Computed values

crystal & system & functional & lattice parameter along the a axis [Å] & unit cell dimension c [Å] & ρ [g/cm^3] & mean nearest-neighbour distance [Å] & minimum distance from Ti to its nearest neighbors [Å] & maximum first-shell bond length around titanium [Å] & measured \\
\hline
hexagonal close-packed titanium & external pressure of 9 GPa & GGA-PBEsol & 2.836 & 4.490 & 5.083 & 2.779 & 2.779 & 2.836 & Ti (α (hcp), P63/mmc) at ambient pressure: density = 4.54 g/cm³ (293 K); Ti (α, hcp, P63/mmc) at ambient pressure: a = 2.95, c = 4.683 Å (commercially pure) \\